compound, symmetry, system, method, remark, result
Lu-doped wurtzite Al₀.₇₅Sc₀.₂₅N with Lu on 4.17% of cation sites, -, "fully relaxed, single Al₃₄Sc₁₂Lu₂N₄₈ SQS", LDA, the same calculation in r2SCAN+rVV10 missed its lab check, "thickness-extensional coupling factor squared, k_t² 20.1 %"
gas-phase reaction WOF → WO + F, -, -, a collision-limit estimate on ωB97M-V//PBE0-D3(BJ) with Lindemann falloff, not checked against measurements; spin-orbit coupling is treated only roughly; a ground state's spin is unsure, "log₁₀ kub (s⁻¹), upper bound at T = 300 °C and p(N₂) = 100 Pa -41.2"
aqueous oxidation of the Si-P bond of SiH2(OH)-PH2 (a cluster model of phosphorus-doped silicon) by H2O2, -, "3 extra explicit H2O, [etchant] = 1 M, multistep oxidation pathway", PBE0-D3(BJ)/SMD//B3LYP-D4, this method missed its lab check; the change with temperature is unreliable; leaves out a competing branch in which the oxidant splits, per-bond log10 TST rate (rate in s⁻¹) for 1 M etchant at T = 80 °C -1.6
gaseous ZrCl2(NEt2)⁻, -, "singlet, anion of: dichloro(diethylamido)zirconium", ωB97X-D3(BJ), -, minimum center–ligand bond length r(Zr–Cl) 2.410 angstrom; longest Zr–Cl distance from the central atom to a ligand 2.427 angstrom; R_Zr–N 2.043 angstrom; θ_Cl-Zr-Cl 127 degrees; min ∠Cl-Zr-N 113 degrees; widest angle at zirconium between Zr–Cl and Zr–N bonds 119 degrees
"Mo(110), with half a layer of O in threefold hollows (2×1)", -, "C atom (bonded to O and Ru, and to 3 Mo of the surface) of intact adsorbed tricarbonyl(2,3-dimethylbutadiene)ruthenium, coverage 0.89 per nm²", r2SCAN ΔSCF on r2SCAN+rVV10 geometries, "not checked against measurements; at best metastable, as a reacted form is lower", "shift in carbon 1s binding energy, after adding the work function of the surface without adsorbates, from that of carbon bonded to oxygen and ruthenium in Ru(dmbd)(CO)₃ vapor -3.32 eV; initial-state part of the C 1s shift (relative to C bonded to O and Ru in gaseous Ru(dmbd)(CO)3, after adding the adsorbate-free surface's work function) 0.21 eV; final-state (screening) part of the C 1s shift (relative to C bonded to O and Ru in gaseous Ru(dmbd)(CO)3, after adding the adsorbate-free surface's work function) -3.53 eV"
H₁₂Si₁₀₈ model of a-Si:H with 10% H, -, "reaction Si-H + H2 → Si-H + H2 of one molecule with one Si-H bond, at one 1.5 Å bond picked for a low transition state, with the attacked Si bonded to 1 H and 3 Si, and the leaving H to 1 Si", r2SCAN+rVV10, "barely checked against measurements; a learned potential made the glass; other bonds change too; probably about 0.2 eV too low, to judge by coupled cluster on molecules; the highest of 2 saddles; a higher saddle may lie on the way", reaction barrier measured from the molecule's most stable state beside the bond 0.71 eV
gas-phase dissociative electron attachment e⁻ + EtCHO → C2H5⁻ + HCO, -, parent molecule: propanal, PBE0-D3(BJ)//ωB97X-D3(BJ), not checked against measurements, thermochemical reaction threshold ΔE(0 K) 3.86 eV
GaInO₄Zn, No. 10, "Zn antisite on the Ga site adjacent to Mg incorporated on the Zn sublattice, Ga and Zn ordered in rows, charge 0, spin 1/2, about C1 symmetry, nucleus: Mg with 5 O at 1.96 to 2.10 Å, part of the defect, 2.04 Å from the atom with the most spin", DD-PBE0 on HSE06 geometries, the isotropic part lacks core polarization, A_iso(²⁵Mg) 2.76 MHz; anisotropic ²⁵Mg hyperfine coupling constant b (A∥ = a + 2b) -0.26 MHz
bare C54-TiSi2(001) versus amorphous Si3N4 with 4.3 NH2 and 4.3 NH per nm², -, "initial uptake of MoF6 with no inhibitor, p_precursor = 10 Pa", transition-state theory on rev-vdW-DF2//r2SCAN+rVV10 (no better than guessing on published processes), "this method missed its lab check on sticking probabilities; first steps on ideal surfaces, not a film's selectivity; one patch of a glass that a learned potential made; the slab has a lower form; this approach missed its lab check on selectivity; uptake on TiSi2(001) may be too high", "orders of magnitude in uptake-rate ratio, TiSi₂(001) over Si₃N₄, at 250 °C 2.2; orders of magnitude in uptake-rate ratio, TiSi₂(001) over Si₃N₄, at 400 °C 2.9; orders of magnitude in uptake-rate ratio, TiSi₂(001) over Si₃N₄, at 550 °C 3.3"
hafnium adatom on free-standing single-layer 1T-HfSe₂, -, -, dielectric-dependent range-separated hybrid r2SCAN, depends on the cell's size; such values missed their lab check, (-/2-) CTL above the VBM 1.87 eV; (-/2-) CTL below the CBM 0.19 eV; vacuum-referenced (-1/-2) charge transition level -4.63 eV
amorphous In-Ga-Zn-O (In:Ga:Zn = 2:1:1), -, "O atom (bonded to 2 In and 1 Ga; 3.97 Å from the defect) at interstitial H (charge +1; as a hydroxyl; nearest metals In at 2.5 Å, Ga at 2.7 Å, In at 2.7 Å, In at 2.8 Å and In at 3.1 Å)", r2SCAN, "not checked against measurements; a learned potential made the glass; without the cell's charged background, about 0.2 eV higher per unit of positive charge; with the core hole its sign may differ", initial-state oxygen 1s core-electron binding energy minus its mean value in the film without defects -0.08 eV; initial-state O 1s core-level binding energy shift relative to the same atom in the defect-free structure 0.17 eV
SiTi, No. 62, "free-standing [100] nanowire (d = 0.76 nm), 20-atom Ti₁₀Si₁₀ repeat unit", RPBE on rescaled r2SCAN geometries, not checked against measurements, energy per atom relative to the bulk crystal at 0 K 0.964 eV per atom; excess energy normalized by the nominal surface area at 0 K 1.95 J m-2
lutetium-doped tetragonal ZrO₂ (space group P42/nmc) with Lu on 6.25% of its cation sites and compensating vacancies on 1.56% of its O sites, -, "polar-phase (111) in-plane lattice, ε∥ = -2%, this phase in its lowest-energy epitaxial orientation, single quasirandom Zr₃₀Lu₂O₆₃ supercell", r2SCAN+rVV10, -, mass per unit volume 6.368 g/cc; effective infrared-active mode frequency 242 cm⁻¹
zinc-blende Si₀.₅Ge₀.₅, -, "H interstitial defect adjacent to a Si vacancy, an ordered alloy, charge -2, spin 1/2, about Cs symmetry, nucleus: Si with 4 Ge at 2.40 Å, 6.19 Å from the atom with the most spin, mean of 2 alike", HSE06, -, spin-up minus spin-down electron count in the atom's Voronoi cell 0.008 electrons; atomic s spin population ρs (PAW sphere) 0.001 electrons; integrated p spin density inside the atomic PAW sphere 0.003 electrons
bare W(110) surface, -, "reaction [C5H4N]* + HfCp(NMe2)3 → NMe2* + [C5H4N]Hf(C5H5)(NMe2)2* (HfCp(NMe2)3 = (cyclopentadienyl)tris(dimethylamido)hafnium) at a full inhibitor layer of pyridine (bound by pyridine → C5H4N* + ½ H2; 4.7 per nm²), 1.48 nm² slab cell, gas phase at 10 Pa", transition-state theory on rev-vdW-DF2//r2SCAN+rVV10, "not checked against measurements; from a constrained structure, not a true saddle; with estimated vibrations", decadic logarithm of the rate coefficient in s⁻¹ for reaction out of the adsorbed state at 250 °C -50.7
first transition state in the aqueous cleavage of the Hf-N bond of Hf(NH2)3-NHHf(NH2)3 (a cluster model of a nitrogen-rich nitride of Hf) by HF2⁻, -, "3 further explicit waters, etchant at 1 mol/L, a path on which the metal first binds the new group; at this point: Hf-F forms", B3LYP-D4/C-PCM, -, Hf–N distance to the leaving group 2.258 angstrom; imaginary frequency magnitude 71 cm⁻¹; Hf-F distance (forming bond) 3.287 angstrom; angle θ between the incipient bond and the bond to the leaving group (LG) 88 degrees
HF-induced splitting of the Si–N bond in a water-solvated silicon nitride cluster (Si(NH₂)₂(OH)-N(SiH₃)₂), -, "3 additional explicit water molecules, 1 M etchant, associative pathway, not the lowest path found", ωB97M-V/C-PCM//B3LYP-D4, this method missed its lab check; ωB97M-V's Si-N barriers are far below those from measured etch rates, "free energy of activation ΔG_act (25 °C, max. rise from reactants or any prior minimum) 89.2 kJ mol⁻¹"
w-GaN with mutually compensating cation and nitrogen vacancies (4.17% and 4.17% of the respective sublattices), -, "relaxed lattice, Ga₄₆N₄₆ simulation cell", r2SCAN+rVV10, not checked against measurements, "thickness-extensional coupling factor squared, k_t² 1.0 %"
gas-phase reaction ZnCl(NiPr2) → ZnCl + NiPr2, -, -, a collision-limit estimate on ωB97M(2)//PBE0-D3(BJ), not checked against measurements, upper limit of log10 k∞ (k∞ in s⁻¹) at 200 °C -15.1; upper limit of log10 k∞ (k∞ in s⁻¹) at 300 °C -9.3; upper limit of log10 k∞ (k∞ in s⁻¹) at 400 °C -5.1
otherwise H-covered Si(001)-2×1 with rebonded SB steps, -, "reaction SiHCl3(g) → SiCl3* + H* (dissociative adsorption) at the two atoms of the upper terrace's last dimer (bare Si and bare Si), 4.73 nm² cell", transition-state theory on HSE06-D3(BJ)//r2SCAN+rVV10, r2SCAN+rVV10 missed its lab check on barriers, log10 of the gas-surface reaction rate in s⁻¹ per free site at a reactant gas pressure of 1 Torr and 400 °C 1.6; log10 of the gas-surface reaction rate in s⁻¹ per free site at a reactant gas pressure of 1 Torr and 600 °C 1.6; log10 of the gas-surface reaction rate in s⁻¹ per free site at a reactant gas pressure of 1 Torr and 800 °C 1.6; log10 of the gas-surface reaction rate in s⁻¹ per free site at a reactant gas pressure of 1 Torr and 1000 °C 1.6; log10(k/s⁻¹) from the adsorbed state at 400 °C 9.0; log10(k/s⁻¹) from the adsorbed state at 600 °C 9.6
amorphous In-Ga-Zn-O (In:Ga:Zn = 3:1:2), -, "O atom (neighbours Zn at 2.06 Å (which has 4 O), In at 2.09 Å (6 O), In at 2.22 Å (5 O), In at 2.29 Å (7 O); 3.32 Å from the defect) at an O vacancy (charge +1; the missing O was bonded to 1 In and 2 Zn; nearest metals In at 2.0 Å, Zn at 2.1 Å, Zn at 2.2 Å, In at 3.3 Å and Ga at 3.5 Å)", LAK on r2SCAN geometries, a learned potential made the glass; this form is never the stable one in HSE06, s contribution to the local spin moment in the PAW sphere 0.003 electrons; p component of the local spin magnetization in the PAW sphere 0.042 electrons
"hydroxylated α-Al2O3(0001), with 15.3 bridging OH per nm²", -, "band of the O-H stretch of hydrogen-bonded OH bonded to two Al (the higher in wavenumber of 2 such; one mode per cell) at the reacting site after the step O-H* + Hf(MeCp)2Me(OMe) → O-Hf(MeCp)2(OMe)* + CH4, 1.4 nm² cell", rev-vdW-DF2, the product may have lower forms, ⟨d⟩ of the stretching bonds 0.976 angstrom
cation-codoped polar orthorhombic HfO₂ containing In (12.5% of cation sites) and Ta (12.5% of cation sites), -, "fully relaxed, single Hf₂₄In₄Ta₄O₆₄ SQS", r2SCAN+rVV10, -, "mean static dielectric constant at fixed strain 21.9; static dielectric tensor component ε11 at fixed strain, with 1 along the long axis a 19.6; ε22^S (static) 23.7; clamped static relative permittivity along the polar axis c 22.4"
V_O+2H complex in a-InGaZnO (In:Ga:Zn = 1:1:4), -, "per-site values, averaged", HSE06, a learned potential made the glass; not checked against measurements; the RPA puts such levels lower in energy, "(2+/0) CTL below the CBM -0.42 eV; energy separation EC − ET for the +2/0 transition, each charge state having made any downhill hop -0.34 eV"
α-cristobalite SiO2(101) with 4.9 F per nm², -, "recoil ejection of O from the surface, kick along the outward normal to the O atom, which has 2 O-Si bonds to the surface and lies 1.42 Å below the highest atom, 1.63 nm² cell at 0 K", r2SCAN+rVV10 on r2SCAN geometries, not checked against measurements, energy to remove a neutral O atom to infinity without relaxation 9.56 eV
a-SiCN:H with 39 at.% H (modeled as Si₃₆N₂₂C₂₈H₅₄), -, "reaction Si-C + H2S → Si-SH + H-C of one molecule with one Si-C bond, at one 1.89 Å bond picked for a low transition state and for a low product, with the attacked Si bonded to 1 H, 1 N and 2 C, and the leaving C to 1 H and 3 Si at angles of 90°, 110° and 146° to the bond", PBE0-D3(BJ) on r2SCAN+rVV10 geometries, "barely checked against measurements; the glass is a bond-switching model; probably about 0.2 eV too low, to judge by coupled cluster on molecules", relative TS energy ΔETS (w.r.t. the gas-phase reactant and guest-free glass) 1.21 eV; reaction barrier measured from the molecule's most stable state beside the bond 1.72 eV
non-crystalline HfO₂ with 6.7 surface OH groups per square nanometer, -, "reaction ZrCl4 → ZrCl3* + Cl*, 1.19 nm² slab cell, gas phase at 10 Pa", transition-state theory on r2SCAN+rVV10, "this method missed its lab check on sticking probabilities; includes a surface proton's move; one patch of a glass that a learned potential made; the product can fall back, so it assumes a further step that takes 1 s", "log10 of the net turnover frequency in s⁻¹ at 150 °C, neglecting competing reactions -4.4; log10 of the net turnover frequency in s⁻¹ at 250 °C, neglecting competing reactions -3.4; log10 of the net turnover frequency in s⁻¹ at 350 °C, neglecting competing reactions -2.8; log10 of the net turnover frequency in s⁻¹ at 450 °C, neglecting competing reactions -2.3"
amorphous Si3N4 with 4.3 NH2 and 4.3 NH per nm², -, "reaction N-H* + Ru(EtCp)2 → N-Ru(EtCp)* + EtCpH (Ru(EtCp)2 = bis(ethylcyclopentadienyl)ruthenium) at a full inhibitor layer of butylamine (bound by BuNH2 → C4H11N*; 1.7 per nm²), less one molecule per cell,, 1.16 nm² cell", rev-vdW-DF2//r2SCAN+rVV10, not checked against measurements; its edge-sharing tetrahedra may be unusually reactive; one patch of a glass that a learned potential made; the separated products may be too high; the slab has a lower form, reaction energy between isolated reactants and isolated products 1.43 eV
CoSi₂, No. 225, "molybdenum impurity atoms dissolved, Δμi ≤ 0 and vacancy E_f ≥ 0 as the only bounds on the rich limits, no limits from other compounds", RPBE on r2SCAN geometries, the same calculation in r2SCAN missed its lab check; this route is in doubt, "equilibrium Ea for Co-vacancy-assisted diffusion from the ground-state site, Co-rich 6.02 eV; equilibrium activation energy for diffusion by the Co vacancy mechanism, relative to its most stable site (Si-rich limit) 3.31 eV"
pristine NiAl(110), -, "O atom (bonded to C; O-C 1.17 Å) of intact adsorbed Co(CO)3(NO), adsorbed at a surface density of 1.08 × 10¹⁴ per cm²", RPBE ΔSCF on r2SCAN+rVV10 geometries, "its lab check passed, but had no case like this", "EB(O 1s) (EF = 0, calibrated to one experimental line) 531.35 eV"
Si dangling bond (backed by three O) with added H near the interface of SiO2 on Si(001) (model 4), -, distance from interface 1 into the amorphous SiO₂: 3.3 Å, r2SCAN, one site in one model; its depth differs with its charge; a lower structure may be missing; the same calculation in HSE06 missed its lab check, binding energy (positive if bound) relative to interstitial H 4.5 Å into the amorphous SiO2 (Fermi level at the VBM of Si) 2.19 eV; binding energy (positive if bound) relative to interstitial H 4.5 Å into the amorphous SiO2 (Fermi level at mid-gap of Si) 2.95 eV
bare Ru(0001) surface, -, "aniline adsorbed, 1.01 nm² slab cell, gas phase at 10 Pa", transition-state theory on r2SCAN+rVV10, -, "log10 of the equilibrium fractional coverage by the intact molecule at 250 °C, ignoring reactions 0.0"